Computed values

formula & space group & method & result \\
\hline
Fe$_{6}$Ga$_{2}$BC & R$\bar{3}$m & r2SCAN & density 7.11 g/cm³; energy above competing phases 177 meV/atom; cohesive energy 4.71 eV/atom; states at Fermi level 0.47 per eV per atom \\
LiAgZn4Al2O8 & Pm, monoclinic & r2SCAN & density 4.99 g/cm³; energy above competing phases 52 meV/atom; cohesive energy 4.57 eV/atom \\